Simulation summary

tetragonal intermetallic TaVRu2 (space group P4/mmm), (110) facet, 6.2 Å thick film | DFT (LDA) (remark: doubtful: it includes the strain energy of another functional's geometry) | surface energy per unit area: 3.09 J/m²
MnGe (space group P213), (001) surface, 9.5 Å film | DFT-PBE | surface energy per unit area: 1.34 J/m²